Crystal & Symmetry & Method & Remark & Formation energy from the elements [eV/atom] & experiment \\
\hline
Sb3S2 & I4/mmm & vdW-DF2 & - & 0.13 & - \\
Ni2PtMn & P4/mmm & HSE06 & - & -0.48 & - \\
baddeleyite-type NbNO & - & MS-B86bl & - & -1.63 & - \\
InGaSSe & R3m & optB88-vdW & doubtful: it includes the strain energy of another functional's geometry & -0.58 & - \\
Zr4RhIn & P4/mmm & MACE-MPA-0 (machine-learned potential) & - & -0.40 & - \\
Sr2Sc2InGa & Imma & LDA & - & -0.38 & - \\
SnMgSSe & P-4m2 & GGA-PBEsol & - & -0.67 & - \\
HfMnPt2 & I4/mmm & RPA@PBEsol & doubtful: it includes the strain energy of another functional's geometry & -0.86 & - \\
MgGa2Te4 & R-3m & r²SCAN & doubtful: it includes the strain energy of another functional's geometry & -0.56 & - \\
Li2ZnBrCl3 & Cm & r²SCAN & - & -1.71 & - \\
ordered CuIn0.2Al0.8 & P4/mmm & optB86b-vdW & doubtful: it includes the strain energy of another functional's geometry & -0.08 & - \\
ordered Ge0.125Si0.875C & P-4m2 & PET-OMAD-S+D3(BJ) (machine-learned potential) & - & -0.23 & - \\
ZrTiN2O & C2/m & r²SCAN+D3(BJ) & - & -2.30 & - \\
PdCo3GeSi3 & R3 & N12 & - & -0.66 & - \\
Cs2SeSO5 & P1 & LDA & - & -1.60 & - \\
Sr2Ir2GaSi & P4mm & HSE06 & doubtful: it includes the strain energy of another functional's geometry & -0.72 & - \\
CaCuP & P63/mmc & rMS-RPBEl & - & -0.83 & - \\
RuIr3Ga4 & Im-3m & HSE06 & doubtful: it includes the strain energy of another functional's geometry & -0.64 & - \\
Mg3SnS4 & P4/mmm & GGA-PBEsol & - & -1.15 & - \\
Ti2CN4 & P-3m1 & SCAN+rVV10 & - & -1.12 & - \\
Sc6GaN7 & Immm & r²SCAN & - & -1.88 & - \\
HfSi2C3 & P3m1 & MS0 & - & -0.05 & - \\
dirubidium sulfide & P42/mnm & r²SCAN & - & -1.11 & Rb2S (cubic, Fm-3m): formation enthalpy -361.1 kJ/mol (298 K) \\
InAl3N2P2 & P3m1 & LDA & - & -0.57 & - \\